Relaxed structures from a DFT study of the etch step COF2(g) → COF (on 1 O) + F (on 1 W) (COF2 breaking its C-F bond) on bare monoclinic WO3(001)

They can include metastable forms and reference structures, such as a clean host or a free molecule. Learned potentials proposed many of the starting structures, and made any amorphous part.

A slab (CF2O97W32), relaxed in r2SCAN+rVV10 with the first 64 atoms held:
132
Lattice="10.4162 0 0 -0.0416 10.4161 0 0 0 30" pbc="T T F"
O 4.424 1.112 6
O 9.318 1.441 6.007
O 9.612 6.32 6
O 4.089 6.649 6.007
W 4.149 1.048 7.661
W 9.277 1.123 7.662
O 8.126 4.812 7.746
O 2.88 4.854 7.699
W 4.048 6.331 7.662
W 9.336 6.256 7.661
O 2.897 10.02 7.746
O 8.067 10.062 7.699
O 2.665 2.281 7.782
O 5.561 5.127 7.781
O 7.852 7.489 7.782
O 0.332 10.335 7.781
O 7.856 2.3 8.171
O 0.109 2.528 8.24
O 5.28 2.561 8.194
O 0.368 5.108 8.168
O 2.628 7.508 8.171
O 5.297 7.737 8.24
O 0.051 7.769 8.194
O 5.555 10.316 8.168
W 1.564 3.659 8.407
W 6.673 3.763 8.408
W 6.751 8.867 8.407
W 1.444 8.971 8.408
O 9.296 0.739 9.964
O 3.805 1.02 9.976
O 4.067 5.947 9.964
O 8.992 6.228 9.976
O 1.916 3.687 10.095
O 6.723 4.072 10.104
O 7.103 8.895 10.095
O 1.494 9.28 10.104
W 4.215 0.994 11.665
W 9.344 1.102 11.664
O 0.459 2.131 11.727
O 5.624 2.179 11.666
O 8.207 2.538 11.728
O 0.05 4.708 11.725
W 9.402 6.202 11.665
W 4.115 6.31 11.664
O 5.646 7.339 11.727
O 0.395 7.387 11.666
O 2.979 7.746 11.728
O 5.237 9.916 11.725
O 3.039 2.491 12.233
O 5.211 4.751 12.222
O 2.626 5.152 12.223
O 8.226 7.699 12.233
O -0.018 9.959 12.222
O 7.813 10.36 12.223
W 1.601 3.622 12.293
W 6.707 3.693 12.293
O 7.883 5.107 12.284
W 6.788 8.83 12.293
W 1.478 8.902 12.293
O 2.654 10.315 12.284
O 4.554 1.029 13.857
O 9.432 1.367 13.868
O 9.741 6.237 13.857
O 4.203 6.575 13.868
O 6.738 3.251 13.976
O 1.201 3.592 13.988
O 1.507 8.461 13.976
O 6.387 8.802 13.987
W 4.144 0.99 15.548
O 3.063 4.719 15.546
W 4.235 6.129 15.548
W 9.331 6.201 15.548
W 9.463 0.924 15.557
O 2.72 2.134 15.607
O 8.317 4.676 15.609
O 5.74 5.084 15.612
O 7.906 7.347 15.6
O 3.088 9.879 15.608
O 8.246 9.934 15.561
O 0.509 10.292 15.633
O 7.971 2.093 16.121
O 5.293 2.49 16.122
O 0.481 5.129 16.117
O 2.737 7.288 16.108
O 0.064 7.7 16.125
O 5.666 10.335 16.12
O 0.137 2.446 16.186
W 6.816 3.514 16.176
W 1.537 3.63 16.174
O 5.316 7.65 16.178
W 1.592 8.717 16.179
W 6.72 8.834 16.176
O 3.822 0.928 17.738
O 4.226 5.741 17.733
O 9.005 6.146 17.733
O 9.448 0.558 17.757
O 1.972 3.624 17.861
O 6.859 3.902 17.871
O 7.131 8.8 17.865
O 1.669 9.075 17.879
W 4.18 0.962 19.426
W 4.293 6.05 19.43
W 9.363 6.177 19.421
W 9.524 0.867 19.46
O 0.518 2.067 19.543
O 5.645 2.076 19.589
O 8.312 2.344 19.585
O 0.149 4.712 19.641
O 0.423 7.276 19.591
O 5.67 7.254 19.641
O 3.098 7.513 19.68
O 5.326 9.914 19.666
O 0.163 9.877 20.011
O 3.093 2.342 20.052
W 1.601 3.586 20.13
O 5.376 4.682 20.066
O 2.813 5.017 20.114
O 8.061 4.978 20.144
O 8.282 7.554 20.05
O 7.984 10.227 20.059
W 6.915 3.477 20.151
W 1.678 8.685 20.162
W 6.791 8.798 20.164
O 2.83 10.177 20.151
O 9.539 1.354 21.818
O 6.891 3.137 21.804
O 1.268 3.456 21.792
O 1.606 8.378 21.823
O 6.528 8.729 21.831
F 1.127 0.78 22.558
C 10.383 1.348 22.658
F 10.234 1.863 23.834

A slab (CF2O97W32), relaxed in r2SCAN+rVV10 with the first 64 atoms held:
132
Lattice="10.4162 0 0 -0.0416 10.4161 0 0 0 30" pbc="T T F"
O 4.424 1.112 6
O 9.318 1.441 6.007
O 9.612 6.32 6
O 4.089 6.649 6.007
W 4.149 1.048 7.661
W 9.277 1.123 7.662
O 8.126 4.812 7.746
O 2.88 4.854 7.699
W 4.048 6.331 7.662
W 9.336 6.256 7.661
O 2.897 10.02 7.746
O 8.067 10.062 7.699
O 2.665 2.281 7.782
O 5.561 5.127 7.781
O 7.852 7.489 7.782
O 0.332 10.335 7.781
O 7.856 2.3 8.171
O 0.109 2.528 8.24
O 5.28 2.561 8.194
O 0.368 5.108 8.168
O 2.628 7.508 8.171
O 5.297 7.737 8.24
O 0.051 7.769 8.194
O 5.555 10.316 8.168
W 1.564 3.659 8.407
W 6.673 3.763 8.408
W 6.751 8.867 8.407
W 1.444 8.971 8.408
O 9.296 0.739 9.964
O 3.805 1.02 9.976
O 4.067 5.947 9.964
O 8.992 6.228 9.976
O 1.916 3.687 10.095
O 6.723 4.072 10.104
O 7.103 8.895 10.095
O 1.494 9.28 10.104
W 4.215 0.994 11.665
W 9.344 1.102 11.664
O 0.459 2.131 11.727
O 5.624 2.179 11.666
O 8.207 2.538 11.728
O 0.05 4.708 11.725
W 9.402 6.202 11.665
W 4.115 6.31 11.664
O 5.646 7.339 11.727
O 0.395 7.387 11.666
O 2.979 7.746 11.728
O 5.237 9.916 11.725
O 3.039 2.491 12.233
O 5.211 4.751 12.222
O 2.626 5.152 12.223
O 8.226 7.699 12.233
O -0.018 9.959 12.222
O 7.813 10.36 12.223
W 1.601 3.622 12.293
W 6.707 3.693 12.293
O 7.883 5.107 12.284
W 6.788 8.83 12.293
W 1.478 8.902 12.293
O 2.654 10.315 12.284
O 4.554 1.029 13.857
O 9.432 1.367 13.868
O 9.741 6.237 13.857
O 4.203 6.575 13.868
O 6.738 3.253 13.977
O 1.202 3.592 13.987
O 1.506 8.462 13.977
O 6.39 8.8 13.988
W 4.146 0.988 15.549
W 4.234 6.131 15.549
W 9.336 6.198 15.549
W 9.464 0.926 15.557
O 2.721 2.134 15.61
O 3.065 4.719 15.551
O 8.319 4.676 15.612
O 5.74 5.086 15.617
O 7.909 7.345 15.611
O 3.089 9.879 15.607
O 8.248 9.934 15.565
O 0.51 10.294 15.633
O 7.97 2.094 16.12
O 5.294 2.491 16.124
O 0.485 5.131 16.113
O 2.736 7.29 16.107
O 0.064 7.703 16.128
O 5.669 10.335 16.119
O 0.136 2.448 16.184
W 6.815 3.516 16.177
W 1.54 3.629 16.177
O 5.315 7.653 16.176
W 1.591 8.719 16.181
W 6.722 8.832 16.178
O 3.823 0.923 17.737
O 4.223 5.754 17.741
O 9.025 6.136 17.746
O 9.455 0.562 17.75
O 1.964 3.624 17.864
O 6.86 3.904 17.874
O 7.126 8.795 17.869
O 1.67 9.075 17.882
W 4.186 0.964 19.422
W 4.281 6.05 19.44
W 9.375 6.174 19.435
W 9.519 0.874 19.453
O 0.512 2.066 19.571
O 5.651 2.075 19.575
O 8.312 2.349 19.575
O 0.429 7.278 19.604
O 0.147 4.71 19.688
O 5.67 7.25 19.664
O 3.1 7.523 19.699
O 5.323 9.911 19.672
O 0.158 9.881 20.01
O 7.979 10.227 20.044
O 3.104 2.344 20.051
W 6.914 3.484 20.147
O 5.374 4.679 20.069
O 2.813 5.021 20.111
O 8.286 7.554 20.059
W 1.604 3.575 20.164
O 8.054 4.981 20.152
W 1.677 8.7 20.171
W 6.79 8.791 20.163
O 2.827 10.188 20.153
O 9.525 1.336 21.819
O 6.894 3.112 21.796
O 1.327 3.466 21.827
O 1.596 8.412 21.836
O 6.544 8.749 21.837
F 9.296 9.748 22.736
C 9.421 0.623 22.765
F 9.38 1.047 23.986

A slab (CF2O97W32), relaxed in r2SCAN+rVV10 with the first 64 atoms held:
132
Lattice="10.4162 0 0 -0.0416 10.4161 0 0 0 30" pbc="T T F"
O 4.424 1.112 6
O 9.318 1.441 6.007
O 9.612 6.32 6
O 4.089 6.649 6.007
W 4.149 1.048 7.661
W 9.277 1.123 7.662
O 8.126 4.812 7.746
O 2.88 4.854 7.699
W 4.048 6.331 7.662
W 9.336 6.256 7.661
O 2.897 10.02 7.746
O 8.067 10.062 7.699
O 2.665 2.281 7.782
O 5.561 5.127 7.781
O 7.852 7.489 7.782
O 0.332 10.335 7.781
O 7.856 2.3 8.171
O 0.109 2.528 8.24
O 5.28 2.561 8.194
O 0.368 5.108 8.168
O 2.628 7.508 8.171
O 5.297 7.737 8.24
O 0.051 7.769 8.194
O 5.555 10.316 8.168
W 1.564 3.659 8.407
W 6.673 3.763 8.408
W 6.751 8.867 8.407
W 1.444 8.971 8.408
O 9.296 0.739 9.964
O 3.805 1.02 9.976
O 4.067 5.947 9.964
O 8.992 6.228 9.976
O 1.916 3.687 10.095
O 6.723 4.072 10.104
O 7.103 8.895 10.095
O 1.494 9.28 10.104
W 4.215 0.994 11.665
W 9.344 1.102 11.664
O 0.459 2.131 11.727
O 5.624 2.179 11.666
O 8.207 2.538 11.728
O 0.05 4.708 11.725
W 9.402 6.202 11.665
W 4.115 6.31 11.664
O 5.646 7.339 11.727
O 0.395 7.387 11.666
O 2.979 7.746 11.728
O 5.237 9.916 11.725
O 3.039 2.491 12.233
O 5.211 4.751 12.222
O 2.626 5.152 12.223
O 8.226 7.699 12.233
O -0.018 9.959 12.222
O 7.813 10.36 12.223
W 1.601 3.622 12.293
W 6.707 3.693 12.293
O 7.883 5.107 12.284
W 6.788 8.83 12.293
W 1.478 8.902 12.293
O 2.654 10.315 12.284
O 4.554 1.029 13.857
O 9.432 1.367 13.868
O 9.741 6.237 13.857
O 4.203 6.575 13.868
O 6.739 3.251 13.976
O 1.201 3.589 13.987
O 1.509 8.461 13.977
O 6.39 8.797 13.988
W 4.152 0.989 15.55
W 4.236 6.125 15.549
W 9.464 0.92 15.55
O 2.723 2.134 15.611
O 3.062 4.72 15.551
O 8.322 4.672 15.611
O 5.743 5.082 15.617
W 9.341 6.195 15.552
O 7.915 7.342 15.619
O 3.091 9.882 15.609
O 8.25 9.929 15.556
O 0.511 10.291 15.622
O 7.97 2.085 16.117
O 5.296 2.491 16.124
O 0.487 5.125 16.116
O 2.744 7.295 16.119
O 0.071 7.698 16.131
O 5.67 10.334 16.113
O 0.133 2.441 16.182
W 6.822 3.512 16.181
W 1.539 3.62 16.18
O 5.322 7.647 16.183
W 1.595 8.721 16.179
W 6.724 8.83 16.179
O 9.453 0.54 17.742
O 3.831 0.931 17.744
O 4.228 5.727 17.725
O 9.027 6.119 17.751
O 1.953 3.599 17.869
O 6.881 3.882 17.879
O 7.134 8.821 17.868
O 1.659 9.105 17.877
W 9.505 0.843 19.44
W 4.193 0.971 19.431
W 4.279 6.049 19.419
W 9.386 6.18 19.437
O 0.416 7.318 19.54
O 5.639 2.096 19.596
O 5.651 7.267 19.632
O 3.085 7.521 19.628
O 0.467 2.059 19.664
O 8.31 2.307 19.673
O 0.164 4.72 19.667
O 5.341 9.933 19.669
O 8.257 7.544 20.028
O 3.081 2.333 20.066
O 5.385 4.697 20.059
O 2.82 5.019 20.102
O 8.068 4.967 20.15
W 1.688 8.7 20.146
O 0.16 9.9 20.059
O 8.005 10.22 20.114
W 6.913 3.497 20.179
W 1.602 3.578 20.183
W 6.787 8.783 20.175
O 2.841 10.176 20.161
O 6.858 3.179 21.835
O 1.329 3.524 21.846
O 1.629 8.32 21.796
O 6.487 8.7 21.831
F 9.973 6.218 22.095
O 9.282 8.211 22.828
C 9.903 7.234 22.98
F 0.201 6.881 24.007
